DFT (r2SCAN) gives an O atom (bonded to 2 In, 1 Ga and 1 Zn; to 1 In, 1 Ga and 1 Zn without the defect; 2.35 Å from the defect) at interstitial H (charge -1; as H on metal; nearest metals Zn at 1.7 Å, Ga at 1.8 Å, Zn at 2.2 Å, Ga at 2.9 Å and Ga at 3.1 Å) in low-density amorphous InGaZnO4 (5.53 g/cm³) (remark: not checked against measurements; a learned potential made the glass; usually not the lowest form at this charge; without the cell's charged background, about 0.2 eV higher per unit of positive charge; with the core hole its sign may differ) an initial-state O 1s binding-energy shift (relative to its element's mean in the defect-free film) of -0.24 eV and an initial-state O 1s binding-energy shift (relative to the same atom without the defect) of -0.31 eV.